Simulation summary

compound & case & theory & remark & mean anion displacement relative to the cations [angstrom] & average effective charge carried by an anion during switching [e] \\
\hline
polar orthorhombic (Pca21) ZrO2 & (101) film at -3% biaxial strain, uniform polarization reversal through the tetragonal structure & r2SCAN+rVV10 & - & 0.624 & -1.99 \\
polar orthorhombic HfO$_{2}$ (space group 29) with cation-site Gd at 6.25% and compensating O vacancies on 1.56% of the O sublattice & (111)-oriented film at +3% epitaxial strain, biaxial, one Hf$_{30}$Gd$_{2}$O$_{63}$ special quasirandom structure, uniform switching through the Pbcm phase, oxygen ions passing through the cation planes & r2SCAN+rVV10 & - & 0.800 & -2.04 \\
polar orthorhombic (Pca21) HfO$_{2}$ with Sn on 6.25% of the cation sites & uniform switching with polar-spacer interchange, (111) film, ε$_{biax}$ = 0%, one quasirandom Hf$_{30}$Sn$_{2}$O$_{64}$ cell & r2SCAN+rVV10 & - & 0.561 & -1.93 \\
polar orthorhombic (Pca21) Hf$_{0.5}$Zr$_{0.5}$O$_{2}$ with Ce on 12.5% of the cation sites & uniform switching through the tetragonal structure, (001) film, ε$_{biax}$ = 0%, one quasirandom Hf$_{14}$Zr$_{14}$Ce$_{4}$O$_{64}$ cell & r2SCAN+rVV10 & - & 0.534 & -1.94 \\
cation-codoped polar orthorhombic ZrO$_{2}$ containing Ge (3.12% of cation sites) and Sn (3.12% of cation sites) & zero external stress, one special quasi-random Zr$_{30}$GeSnO$_{64}$ cell, domain-wall-free switching with interchange of the spacer and polar layers & r2SCAN+rVV10 & - & 0.515 & -1.95 \\
cation-codoped polar orthorhombic Hf$_{0.5}$Zr$_{0.5}$O$_{2}$ containing Sc (12.5% of cation sites) and W (6.25% of cation sites) & σ = 0, Hf$_{13}$Zr$_{13}$Sc$_{4}$W$_{2}$O$_{64}$ SQS (one configuration), homogeneous P reversal through P4_2/nmc & r2SCAN+rVV10 & the tetragonal structure is distorted & 0.547 & -1.94 \\
polar orthorhombic Hf$_{0.75}$Zr$_{0.25}$O$_{2}$ (space group 29) with cation-site Sr at 6.25% and compensating O vacancies on 3.12% of the O sublattice & σ = 0, Hf$_{23}$Zr$_{7}$Sr$_{2}$O$_{62}$ SQS (one configuration), homogeneous P reversal through P4_2/nmc & r2SCAN+rVV10 & the tetragonal structure is distorted & 0.463 & -1.96 \\
polar orthorhombic Hf$_{0.5}$Zr$_{0.5}$O$_{2}$ (space group 29) with cation-site Gd at 6.25% and compensating O vacancies on 1.56% of the O sublattice & uniform switching through the tetragonal structure, (001) film, ε$_{biax}$ = +2%, one quasirandom Hf$_{15}$Zr$_{15}$Gd$_{2}$O$_{63}$ cell & r2SCAN+rVV10 & the tetragonal structure is no minimum here, so the path may pass by others & 0.491 & -1.87 \\
wurtzite AlN with hafnium substituted on 6.25% of cation sites and a compensating cation-vacancy concentration of 2.08% of cation sites & +1% biaxially strained (0001) film, disorder represented by a single Al$_{44}$Hf$_{3}$N$_{48}$ SQS, concerted polarization flip through the flat-layered hexagonal structure & r2SCAN+rVV10 & - & 1.112 & -2.99 \\